DFT results

## monoclinic zinc indium gallium telluride (ZnInGaTe₄) (C2), biaxially strained by -1.5% in the (001) plane
PBEsol results
hole eff. mass (directional harmonic avg.): 0.169 mₑ
E_strain: 3.475 meV/atom
average of the two in-plane principal stresses (tension taken as positive): -1.174 GPa

## orthorhombic lanthanum lead tantalum oxide (LaPb₂TaO₆) (Amm2)
PBE results
remark: doubtful
hole eff. mass (directional harmonic avg.): 1.028 mₑ

## trigonal Ga₄TeSe₃ (P3m1)
vdW-DF-cx results
hole eff. mass (directional harmonic avg.): 0.157 mₑ

## orthorhombic GeSi₇ (Amm2), biaxially strained by -0.5% in the (100) plane
PBEsol results
hole eff. mass (directional harmonic avg.): 0.209 mₑ

## orthorhombic cadmium zinc telluride (CdZn₂Te₃) (Imm2)
PBE results
hole eff. mass (directional harmonic avg.): 0.164 mₑ

## Zr₄S₅Se₃, sheet, +0.8% in-plane biaxial strain
PBEsol results
hole eff. mass (directional harmonic avg.): 0.214 mₑ
E_strain: 1.265 meV/atom
mean in-plane stress (σxx + σyy)/2 (negative in compression): 0.687 N/m

## InAlPSb (P3m1)
r2SCAN+D3(BJ) results
hole eff. mass (directional harmonic avg.): 0.220 mₑ

## tetragonal barium lead hafnium oxide (Ba₂PbHf₃O₉) (P4/mmm), biaxially strained by +0.75% in the (110) plane
PBE results
remark: doubtful
hole eff. mass (directional harmonic avg.): 1.671 mₑ

## tetragonal SnSrO₃, biaxially strained by +1.5% in the (100) plane
r2SCAN results
remark: doubtful
hole eff. mass (directional harmonic avg.): 1.560 mₑ

## orthorhombic magnesium hafnium titanium oxide (Mg₄HfTiO₈) (P222₁)
PBEsol results
remark: doubtful
hole eff. mass (directional harmonic avg.): 1.358 mₑ

## CdSnO3 (R32)
PBEsol results
remark: doubtful
hole eff. mass (directional harmonic avg.): 1.585 mₑ

## rhombohedral ZnSiN₂ (R3̄m), +3.6% shear, axes [0001] and [112̄0]
PBE results
hole eff. mass (directional harmonic avg.): 0.664 mₑ